Calculated properties

[ωB97M-V//ωB97X-D3(BJ)] gaseous FeCl(CO)2, name: dicarbonylchloroiron (remark: not checked against measurements; spin-contaminated): anion vertical detachment energy = 2.38 eV
[HSE06 hybrid DFT] ZrO2 (space group P42/nmc), Be on Zr's site (remark: the host's gap may be too narrow): (+3/+4) charge transition level above the VBM = 1.09 eV, (+3/+4) charge transition level below the CBM = 4.65 eV